Computed values

Compound & Symmetry & System & Method & Remark & Result \\
\hline
the Si adatom on Lu-terminated CrB-type LuSi(010) & - & ideal cut, lowest-energy termination & DFT (PBEsol) & not checked against measurements; this ideal face wouldn't be stable in equilibrium & E_f^eff at 300 °C (relative to stoichiometric bulk) -0.30 eV \\
the aqueous cleavage of the Si-Si bond of SiH2(OH)-Si(SiH3)2GeH3 (a cluster model of SiGe) by HF & - & 3 further explicit waters, etchant at 1 mol/L, an alternative to the lowest path found, associative path & ωB97M-V/C-PCM//B3LYP-D4 & this method missed its lab check & maximum Gibbs energy rise from the reactants or any minimum to a later transition state at 25 °C 76.5 kJ mol⁻¹ \\
zinc-blende Si₀.₅Ge₀.₅ & - & N replacing Si (N_Si), alloy with ordered site occupancy, spin-only moment 0 μ_B at charge state +1, 1 μ_B at charge state 0 & HISS & such values missed their lab check & vertical photoluminescence energy for electron capture at charge +1 0.52 eV; E_abs for electron photoemission to the conduction band from q = 0 (vertical) 0.60 eV; Eem for hole capture at q = 0 (vertical, if radiative) 0.75 eV; vertical hole photoionization energy of the defect in charge state +1 0.84 eV \\
interstitial K atom in organosilicate glass (SiCOH) with CH3:Si = 1:1 & - & charge state q = +1, lowest-energy site per supercell, averaged over supercells & r2SCAN meta-GGA & this method missed its lab check; the glass is a bond-switching model & separation of the potassium atom from its closest neighbor 2.67 Å \\
α-cristobalite SiO₂(101) surface with 4.9 single silanol groups per nm² & - & cell's unreacted O-H bonds (4, held in place) around the step O-HfCl3* + NH3 → O-HfCl2(NH2)* + HCl (earlier: HfCl4 binds at O-H and loses Cl as HCl), computational cell 1.6 nm² in area & PBEsol Born charges & not checked against measurements; rough, from few k-points & total IR intensity of their stretching modes before the reaction step (electric field normal to the surface) 158 km/mol \\
Al3Zr & I4/mmm & Zr on Al's site, the 4c Al site, D023 structure & PBEsol + dilute-defect thermodynamics & not checked against measurements & effective E_f of the defect in stoichiometric material at low T 2.71 eV \\
gaseous SnMe3(NCO) & - & name: (isocyanato)trimethyltin & ωB97M-V without VV10//ωB97X-D3(BJ) & - & electric dipole moment 4.63 D \\
Y-doped rutile TiO₂ with 1 Y replacing Ti and 1 interstitial Li per 8 formula units & - & space group P1, fully optimized lattice, most stable atomic arrangement found & DFT (PBEsol) & not checked against measurements & lowest optical phonon frequency at q = 0 (25-atom cell, no non-analytic correction) 60 1/cm; max. optical phonon freq. at Γ (25-atom cell, no NAC) 812 1/cm \\
organosilica glass (SiCOH) with Si:CH3 = 3:1 (model composition Si₃₀C₁₀O₅₅H₃₀) & - & reaction Si-CH3 + NH3 → Si-NH2 + CH4 of one molecule with one Si-CH3 bond, bond with min. ETS among those tested & PBE0-D3(BJ) on r²SCAN+rVV10 geometries & barely checked against measurements; the glass is a bond-switching model; probably about 0.2 eV too low, to judge by coupled cluster on molecules & barrier height from the molecule's lowest-energy configuration adjacent to the bond 1.88 eV \\
O vacancy with added SH near the interface of amorphous Al₂O₃ on amorphous InGaZnO₄ & - & 0.6 Å deep in a-Al₂O₃, measured from interface 1 & TASK & one site in one model; one charge is only metastable; the glass itself may hold the carrier; the passivant doesn't stay bonded at the defect; includes a wider rearrangement of the stack; an unsure charge correction; the same calculation in HSE06 missed its lab check & (+4/+3) charge transition level above the VBM of amorphous InGaZnO₄ 0.07 eV \\
diamond cubic Si & Fd-3m & C on Si's site next to interstitial H, charge 0, spin 1/2, about C3v symmetry & HSE06 hybrid DFT & - & total spin population on the C atoms 0.06 electrons; total spin population on the H atoms 0.13 electrons; total spin population on the Si atoms 0.81 electrons \\
amorphous Ga-Zn mixed oxide with a molar Ga-to-Zn ratio of 1:1 & - & O atom (bonded to 2 Ga and 2 Zn at 1.84 to 2.18 Å), defect-free, melt-quenched sample 2 & LAK on r²SCAN geometries & such values missed their lab check; a learned potential made the glass & C_Q (e²qQ/h) of ¹⁷O 3.23 MHz \\